Simulation summary

We ran HSE06 on Cd replacing Mg in MgYAu₂ (Fm-3m) (1 in 8) and found that its substitution energy is 0.31 eV. When Sn substituting for Al in Cu2AlBS4 (I-4) (1 in 4) is calculated with N12, the substitution energy is 2.78 eV. When La substituting for Lu in LuVO4 (C2/c) (1 in 4) is calculated with rSCAN (remark: doubtful: it includes the strain energy of another functional's geometry), the substitution energy is 0.08 eV. When Au replacing Rh in Ru₂RhAl₃ (P4/mmm) (1 in 4) is calculated with PBEsol, the substitution energy is 0.99 eV. We ran r2SCAN on Bi replacing S in braggite PdPt₃S₄ (1 in 16) and found that its substitution energy is 2.67 eV. We ran PBEsol on Sc replacing Hf in HfMoGe (P31m) (1 in 9) and found that its substitution energy is 0.18 eV. We ran optB88-vdW on Si replacing As (site 2 of 4) in In₆NPAs₄ (Pm) (1 in 8) (remark: doubtful: it includes the strain energy of another functional's geometry) and found that its substitution energy is 1.44 eV. When W replacing Hf in HfFe₄Al (F-43m) (1 in 4) is calculated with r2SCAN+rVV10, the substitution energy is 1.27 eV. When Rh replacing Nb in AlB2-type niobium diboride (1 in 8) is calculated with PET-OMAD-S (machine-learned potential), the substitution energy is 3.04 eV. We ran r2SCAN+rVV10 on Hf replacing Nb in NbVO₅ (Pnma) (1 in 4) and found that its substitution energy is 0.19 eV. We ran vdW-DF2 on Nb substituting for Ta (site 4 of 4) in a sheet of Ta4WSe10 (1 in 8) (remark: doubtful: it includes the strain energy of another functional's geometry) and found that its substitution energy is -0.32 eV. We ran r2SCAN+SOC on Hf substituting for Ca (3-fold site) in Ca5Au2 (P-1) (1 in 20) (remark: doubtful: it includes the strain energy of another functional's geometry) and found that its substitution energy is 1.56 eV. When Zr replacing La in MgLaIr₂Ge₂ (P-3m1) (1 in 6) is calculated with r2SCAN (remark: doubtful), the substitution energy is 3.18 eV. We ran PBEsol on As replacing W (5-fold site) in La₂W₂O₉ (P-1) (1 in 4) (remark: doubtful: two programs disagree under PBEsol) and found that its substitution energy is 5.22 eV. We ran r2SCAN on As replacing Te in Rb₂KTeH (P4/mmm) (1 in 8) and found that its substitution energy is 2.84 eV. When vanadium replacing Nb in Zr₃Ti₂NbN₆ (P3m1) (1 in 4) is calculated with MACE-MPA-0 (machine-learned potential) (remark: doubtful: the cells may differ in a second way, such as a distortion that only some of them made, so their differences needn't come from the stated change), the substitution energy is 0.18 eV.